{"compound": "the aqueous cleavage of the Si-N bond of Si(NH2)F2-NHSiH3 (a cluster model of silicon nitride) by water", "system": "3 further explicit waters, in pure water, associative path", "method": "ωB97M-V/SMD//B3LYP-D4", "remark": "this method missed its lab check", "relative electronic energy of the product complex (separated reactants set to zero) [kJ mol⁻¹]": -119.4}